Within LAK + Boltzmann transport with a constant mean free path, YRuB2 (space group Pnma) (geometry optimized at the r²SCAN level, axis convention b < a < c) (remark: the same calculation in r2SCAN missed its lab check) is found to have a Hall carrier density at 295 K from the absolute value of the average Hall coefficient of 1.38 ×10²² cm⁻³ and a ratio of Hall mobility to mean free path (in nm) at 295 K of 2.07 cm² V⁻¹ s⁻¹.

petříčekite (CuSe2) (crystal structure from r2SCAN, cell edges c, a, b in order of increasing length) was studied in LAK + Boltzmann transport with a constant mean free path (remark: the same calculation in r2SCAN missed its lab check), where its Hall carrier density at 295 K from the absolute value of the average Hall coefficient equals 2.95 ×10²² cm⁻³ and its ratio of Hall mobility to mean free path (in nm) at 295 K equals 1.55 cm² V⁻¹ s⁻¹.

Within HSE06 + Boltzmann transport with a constant mean free path, LaNiSn (space group Pnma) (r2SCAN-optimized geometry with lattice parameters b < c < a) (remark: the same calculation in r2SCAN missed its lab check) is found to have a Hall carrier density at 295 K from the absolute value of the average Hall coefficient of 1.77 ×10²² cm⁻³ and a ratio of Hall mobility to mean free path (in nm) at 295 K of 1.54 cm² V⁻¹ s⁻¹.

cubic SnP (r2SCAN lattice parameters and atomic positions) was studied in HSE06 + Boltzmann transport with a constant mean free path (remark: the same calculation in r2SCAN missed its lab check), where its Hall carrier density at 295 K from the absolute value of the average Hall coefficient equals 2.63 ×10²² cm⁻³ and its ratio of Hall mobility to mean free path (in nm) at 295 K equals 2.58 cm² V⁻¹ s⁻¹.

SrPtGe (space group P213) (r2SCAN lattice parameters and atomic positions) was studied in HSE06 + Boltzmann transport with a constant mean free path (remark: the same calculation in r2SCAN missed its lab check), where its Hall carrier density at 295 K from the absolute value of the average Hall coefficient equals 0.545 ×10²² cm⁻³ and its ratio of Hall mobility to mean free path (in nm) at 295 K equals 2.74 cm² V⁻¹ s⁻¹.

Ca5Si3 (space group I4/mcm) (r2SCAN lattice parameters and atomic positions) was studied in LAK + Boltzmann transport with a constant mean free path (remark: the same calculation in r2SCAN missed its lab check; the structure isn't fully relaxed; its Fermi surface is small, so slight doping could change this greatly; the mean Hall coefficient's sign depends on the scattering that is assumed), where its Hall carrier density at 295 K from the absolute value of the average Hall coefficient equals 0.170 ×10²² cm⁻³ and its ratio of Hall mobility to mean free path (in nm) at 295 K equals 1.55 cm² V⁻¹ s⁻¹.

Sc2Ni2In (space group P4/mbm) (r2SCAN lattice parameters and atomic positions) was studied in PBEsol + Boltzmann transport with a constant mean free path (remark: the same calculation in r2SCAN missed its lab check; so anisotropic that a polycrystal's value can lie far from the mean), where its Hall carrier density at 295 K from the absolute value of the average Hall coefficient equals 3.42 ×10²² cm⁻³ and its ratio of Hall mobility to mean free path (in nm) at 295 K equals 1.10 cm² V⁻¹ s⁻¹.

Ta3Sn (space group Pm-3n) (r2SCAN structure) was studied in LAK + Boltzmann transport with a constant mean free path (remark: the same calculation in r2SCAN missed its lab check), where its Hall carrier density at 295 K from the absolute value of the average Hall coefficient equals 1.78 ×10²² cm⁻³ and its ratio of Hall mobility to mean free path (in nm) at 295 K equals 3.00 cm² V⁻¹ s⁻¹.

Within PBEsol + Boltzmann transport with a constant mean free path, PdCu4 (space group P42/m) (r2SCAN lattice parameters and atomic positions) (remark: the same calculation in r2SCAN missed its lab check) is found to have a Hall carrier density at 295 K from the absolute value of the average Hall coefficient of 26.9 ×10²² cm⁻³ and a ratio of Hall mobility to mean free path (in nm) at 295 K of 0.233 cm² V⁻¹ s⁻¹.

Within PBEsol + Boltzmann transport with a constant mean free path, BaZn2Si2 (space group I4/mmm) (r2SCAN lattice parameters and atomic positions) (remark: the same calculation in r2SCAN missed its lab check) is found to have a Hall carrier density at 295 K from the absolute value of the average Hall coefficient of 1.06 ×10²² cm⁻³ and a ratio of Hall mobility to mean free path (in nm) at 295 K of 2.22 cm² V⁻¹ s⁻¹.

OsO2 (space group P42/mnm) (r2SCAN structure) was studied in LAK + Boltzmann transport with a constant mean free path (remark: the same calculation in r2SCAN missed its lab check), where its Hall carrier density at 295 K from the absolute value of the average Hall coefficient equals 1.36 ×10²² cm⁻³ and its ratio of Hall mobility to mean free path (in nm) at 295 K equals 2.58 cm² V⁻¹ s⁻¹.

Within LAK + Boltzmann transport with a constant mean free path, Fe3Al2Si4 (space group Cmcm) (r²SCAN meta-GGA geometry, axes labelled b, c, a from longest to shortest) (remark: the same calculation in r2SCAN missed its lab check; so anisotropic that a polycrystal's value can lie far from the mean; numerically unsure, as it hardly conducts in one direction) is found to have a Hall carrier density at 295 K from the absolute value of the average Hall coefficient of 0.215 ×10²² cm⁻³.

YPdZn (space group Pnma) (r2SCAN structure, axes b < a < c) was studied in PBEsol + Boltzmann transport with a constant mean free path (remark: the same calculation in r2SCAN missed its lab check; so anisotropic that a polycrystal's value can lie far from the mean), where its Hall carrier density at 295 K from the absolute value of the average Hall coefficient equals 3.42 ×10²² cm⁻³ and its ratio of Hall mobility to mean free path (in nm) at 295 K equals 1.16 cm² V⁻¹ s⁻¹.

Within r²SCAN + Boltzmann transport with a constant mean free path, LaTiGe3 (space group P63/mmc) (r2SCAN lattice parameters and atomic positions) (remark: this method missed its lab check) is found to have a Hall carrier density at 295 K from the absolute value of the average Hall coefficient of 1.22 ×10²² cm⁻³ and a ratio of Hall mobility to mean free path (in nm) at 295 K of 1.55 cm² V⁻¹ s⁻¹.

Within LAK + Boltzmann transport with a constant mean free path, Au3In2 (space group P-3m1) (r2SCAN lattice parameters and atomic positions) (remark: the same calculation in r2SCAN missed its lab check; the lattice has imaginary phonons at 295 K in one or more functionals) is found to have a Hall carrier density at 295 K from the absolute value of the average Hall coefficient of 9.17 ×10²² cm⁻³ and a ratio of Hall mobility to mean free path (in nm) at 295 K of 0.498 cm² V⁻¹ s⁻¹.

Within LAK + Boltzmann transport with a constant mean free path, D019 Al3Y (space group P63/mmc) (r2SCAN structure) (remark: the same calculation in r2SCAN missed its lab check; so anisotropic that a polycrystal's value can lie far from the mean) is found to have a Hall carrier density at 295 K from the absolute value of the average Hall coefficient of 3.28 ×10²² cm⁻³ and a ratio of Hall mobility to mean free path (in nm) at 295 K of 1.07 cm² V⁻¹ s⁻¹.

β-MgPd3 (r2SCAN lattice parameters and atomic positions) was studied in LAK + Boltzmann transport with a constant mean free path (remark: the same calculation in r2SCAN missed its lab check), where its Hall carrier density at 295 K from the absolute value of the average Hall coefficient equals 28.9 ×10²² cm⁻³ and its ratio of Hall mobility to mean free path (in nm) at 295 K equals 0.250 cm² V⁻¹ s⁻¹.

Within r²SCAN + Boltzmann transport with a constant mean free path, LaIrIn5 (space group P4/mmm) (r2SCAN structure) (remark: this method missed its lab check; the bands' parts of the mean Hall coefficient nearly cancel, so unequal scattering could change even its sign) is found to have a Hall carrier density at 295 K from the absolute value of the average Hall coefficient of 5.70 ×10²² cm⁻³ and a ratio of Hall mobility to mean free path (in nm) at 295 K of 0.608 cm² V⁻¹ s⁻¹.

Within PBEsol + Boltzmann transport with a constant mean free path, CaIrSi3 (space group I4mm) (r2SCAN lattice parameters and atomic positions) (remark: the same calculation in r2SCAN missed its lab check) is found to have a Hall carrier density at 295 K from the absolute value of the average Hall coefficient of 3.06 ×10²² cm⁻³ and a ratio of Hall mobility to mean free path (in nm) at 295 K of 1.31 cm² V⁻¹ s⁻¹.

LaIrGe3 (space group I4mm) (r2SCAN structure) was studied in HSE06 + Boltzmann transport with a constant mean free path (remark: the same calculation in r2SCAN missed its lab check), where its Hall carrier density at 295 K from the absolute value of the average Hall coefficient equals 3.04 ×10²² cm⁻³ and its ratio of Hall mobility to mean free path (in nm) at 295 K equals 0.905 cm² V⁻¹ s⁻¹.

Na (space group P63/mmc) (r2SCAN lattice parameters and atomic positions) was studied in r²SCAN + Boltzmann transport with a constant mean free path (remark: this method missed its lab check), where its Hall carrier density at 295 K from the absolute value of the average Hall coefficient equals 2.65 ×10²² cm⁻³ and its ratio of Hall mobility to mean free path (in nm) at 295 K equals 1.65 cm² V⁻¹ s⁻¹.

Pt5Ga3 (space group Cmmm) (crystal structure from r2SCAN, cell edges c, a, b in order of increasing length) was studied in r²SCAN + Boltzmann transport with a constant mean free path (remark: this method missed its lab check; the lattice has imaginary phonons at 295 K in one or more functionals; so anisotropic that a polycrystal's value can lie far from the mean), where its Hall carrier density at 295 K from the absolute value of the average Hall coefficient equals 2.19 ×10²² cm⁻³ and its ratio of Hall mobility to mean free path (in nm) at 295 K equals 1.96 cm² V⁻¹ s⁻¹.

Within LAK + Boltzmann transport with a constant mean free path, PtHg2 (space group P4/mmm) (r2SCAN structure) (remark: the same calculation in r2SCAN missed its lab check; the lattice has imaginary phonons at 295 K in one or more functionals; the mean Hall coefficient's sign depends on the scattering that is assumed) is found to have a Hall carrier density at 295 K from the absolute value of the average Hall coefficient of 41.1 ×10²² cm⁻³ and a ratio of Hall mobility to mean free path (in nm) at 295 K of 0.114 cm² V⁻¹ s⁻¹.

Sc3TlB (space group Pm-3m) (r2SCAN lattice parameters and atomic positions) was studied in PBEsol + Boltzmann transport with a constant mean free path (remark: the same calculation in r2SCAN missed its lab check), where its Hall carrier density at 295 K from the absolute value of the average Hall coefficient equals 1.24 ×10²² cm⁻³ and its ratio of Hall mobility to mean free path (in nm) at 295 K equals 2.72 cm² V⁻¹ s⁻¹.

Within r²SCAN + Boltzmann transport with a constant mean free path, TaRuB (space group Pmma) (r2SCAN structure, axes b < c < a) (remark: this method missed its lab check; so anisotropic that a polycrystal's value can lie far from the mean) is found to have a Hall carrier density at 295 K from the absolute value of the average Hall coefficient of 1.75 ×10²² cm⁻³ and a ratio of Hall mobility to mean free path (in nm) at 295 K of 2.63 cm² V⁻¹ s⁻¹.

ScNiSn (space group Pnma) (geometry optimized at the r²SCAN level, axis convention b < a < c) was studied in PBEsol + Boltzmann transport with a constant mean free path (remark: the same calculation in r2SCAN missed its lab check; so anisotropic that a polycrystal's value can lie far from the mean), where its Hall carrier density at 295 K from the absolute value of the average Hall coefficient equals 1.85 ×10²² cm⁻³ and its ratio of Hall mobility to mean free path (in nm) at 295 K equals 1.94 cm² V⁻¹ s⁻¹.

beta-Ta2H (relaxed using the r2SCAN functional, a the shortest axis and c the longest) was studied in r²SCAN + Boltzmann transport with a constant mean free path (remark: this method missed its lab check), where its Hall carrier density at 295 K from the absolute value of the average Hall coefficient equals 3.56 ×10²² cm⁻³ and its ratio of Hall mobility to mean free path (in nm) at 295 K equals 1.93 cm² V⁻¹ s⁻¹.

Within r²SCAN + Boltzmann transport with a constant mean free path, Ni2Zn3Ge (space group Fd-3m) (r2SCAN lattice parameters and atomic positions) (remark: this method missed its lab check) is found to have a Hall carrier density at 295 K from the absolute value of the average Hall coefficient of 2.72 ×10²² cm⁻³ and a ratio of Hall mobility to mean free path (in nm) at 295 K of 1.74 cm² V⁻¹ s⁻¹.

Within HSE06 + Boltzmann transport with a constant mean free path, Ru7B3 (space group P63mc) (r2SCAN lattice parameters and atomic positions) (remark: the same calculation in r2SCAN missed its lab check) is found to have a Hall carrier density at 295 K from the absolute value of the average Hall coefficient of 3.21 ×10²² cm⁻³ and a ratio of Hall mobility to mean free path (in nm) at 295 K of 1.22 cm² V⁻¹ s⁻¹.

Within PBEsol + Boltzmann transport with a constant mean free path, VRh3 (space group Pm-3m) (r2SCAN lattice parameters and atomic positions) (remark: the same calculation in r2SCAN missed its lab check) is found to have a Hall carrier density at 295 K from the absolute value of the average Hall coefficient of 7.38 ×10²² cm⁻³ and a ratio of Hall mobility to mean free path (in nm) at 295 K of 0.926 cm² V⁻¹ s⁻¹.

Within PBEsol + Boltzmann transport with a constant mean free path, BiRe2O6 (space group C2/c) (r2SCAN structure, axes b < c < a) (remark: the same calculation in r2SCAN missed its lab check; so anisotropic that a polycrystal's value can lie far from the mean) is found to have a Hall carrier density at 295 K from the absolute value of the average Hall coefficient of 0.957 ×10²² cm⁻³ and a ratio of Hall mobility to mean free path (in nm) at 295 K of 2.20 cm² V⁻¹ s⁻¹.

Sc3OsC4 (space group Immm) (relaxed using the r2SCAN functional, a the shortest axis and c the longest) was studied in r²SCAN+SOC + Boltzmann transport with a constant mean free path (remark: the same calculation in r2SCAN missed its lab check; the mean Hall coefficient's sign depends on the scattering that is assumed; so anisotropic that a polycrystal's value can lie far from the mean), where its Hall carrier density at 295 K from the absolute value of the average Hall coefficient equals 3.81 ×10²² cm⁻³ and its ratio of Hall mobility to mean free path (in nm) at 295 K equals 0.879 cm² V⁻¹ s⁻¹.